DFT results

## H_i close to the Si(001)–Si₂N₂O boundary, 0.5 Å into Si from interface 1, 1 Si bonds at q = +1, 1 Si bonds at q = -1
HSE06 results
remark: one site in one model; a metastable level; includes a wider rearrangement of the stack; this method missed its lab check
transition level above valence band of Si (+1/0): 1.05 eV
transition level below conduction band of Si (+1/0): 0.08 eV
transition level above valence band of amorphous Si2N2O (+1/0): 2.55 eV
transition level below conduction band of amorphous Si2N2O (+1/0): 2.46 eV

## a Si dangling bond (backed by three Si) with N in place of the Si near the interface of SiO2 on Si(001), 0.8 Å into the Si from interface 2
TASK results
remark: one site in one model; one charge is only metastable; the same calculation in HSE06 missed its lab check
transition level above valence band of Si (-1/-2): 1.38 eV

## vacant O site near the interface of the HfO₂/SiO₂ stack on the (110) face of Si, 0.3 Å into amorphous SiO₂ from interface 2 = first SiO₂/HfO₂ boundary, 1 Hf + 1 Si coordinated site
HSE06 results
remark: one site in one model; one charge is only metastable; includes a wider rearrangement of the stack; not converged with the cell's size; this method missed its lab check
transition level above valence band of Si (+2/+1): 2.03 eV
transition level below conduction band of Si (+2/+1): -0.90 eV
transition level above valence band of amorphous SiO2 (+2/+1): 5.73 eV
transition level below conduction band of amorphous SiO2 (+2/+1): 1.74 eV
transition level above valence band of amorphous HfO2 (+2/+1): 4.88 eV
transition level below conduction band of amorphous HfO2 (+2/+1): 0.67 eV

## Si4O5N2 on Si(001), Si dangling bond (backed by three Si, a model of the Pb1 centre) with As in place of the Si near the interface, 1.1 Å into the Si from interface 2
TASK results
remark: one site in one model; one charge is only metastable; the same calculation in HSE06 missed its lab check
transition level above valence band of Si (+2/+1): -0.78 eV
transition level above valence band of Si (+2/0): -1.06 eV
transition level above valence band of Si (+1/0): -1.34 eV

## H_i close to the Si(111)–Si₃N₄ boundary, within amorphous Si₃N₄, 0.6 Å off interface 1, attached to 1 N in charge state q = +1, to 1 Si in charge state q = -1
TASK results
remark: one site in one model; one charge is only metastable; the glass itself may hold the carrier; its rebonding leaves an atom further out short of a bond; the same calculation in HSE06 missed its lab check
transition level above valence band of Si (0/-1): -0.29 eV

## interstitial H near the interfaces of the ZrO₂/SiO₂ stack on Si(001), 0.4 Å into a-ZrO₂ from interface 2 (first SiO₂-ZrO₂ interface), bonded to 1 O for q = +1, to 2 Zr for q = -1
r2SCAN results
remark: one site in one model; one charge is only metastable; the H stays a proton, with its electrons on the stack's own atoms; its depth differs with its charge; the same calculation in HSE06 missed its lab check
transition level above valence band of Si (0/-1): -0.64 eV